Q: What does HSE give for the Al-Al pair (Al_Y–Al_Y) in cubic Y2O3 [Ia-3, cubic] (charge +1, spin 1/2, on the Y site with 6 O at a mean 2.28 Å and the Y site with 6 O at a mean 2.28 Å, about C1 symmetry, nucleus: Y with 6 O at 2.22 to 2.38 Å, 4.68 Å from the atom with the most spin) (remark: a lower, rearranged state exists; the isotropic part lacks core polarization)?
A: The smallest-magnitude principal component of A(⁸⁹Y) is -0.95 MHz, the ⁸⁹Y principal hyperfine coupling constant (intermediate in magnitude) is -0.97 MHz and the ⁸⁹Y principal hyperfine coupling constant (largest in magnitude) is -3.46 MHz.